{"formula": "ordered Sr0.2Ca0.8O", "sg": "C2/m", "xc": "the study of doping limits (r2SCAN, against HSE06's band edges)", "p-type doping limit above the valence-band top [eV]": 0.07, "n-type doping limit below the conduction-band bottom [eV]": 0.02}
{"formula": "ordered AgAlTe1.5Se0.5", "sg": "C2", "xc": "the study of doping limits (r2SCAN+rVV10, against HSE06's band edges)", "p-type doping limit above the valence-band top [eV]": -0.08, "n-type doping limit below the conduction-band bottom [eV]": 0.98}
{"formula": "AgMg2InTe4", "sg": "I-42m", "xc": "the study of doping limits (r2SCAN+rVV10, against HSE06's band edges)", "p-type doping limit above the valence-band top [eV]": 0.66, "n-type doping limit below the conduction-band bottom [eV]": 0.52}
{"formula": "ScGaO3", "sg": "C2/m", "xc": "the study of doping limits (r2SCAN, against HSE06's band edges)", "p-type doping limit above the valence-band top [eV]": 0.84, "n-type doping limit below the conduction-band bottom [eV]": 0.25}